Simulation summary

Calculations on monoclinic BaAl$_2$Cl$_8$ in P2/c with r2SCAN+rVV10 yield a calculated E$_g$ (direct) of 6.24 eV.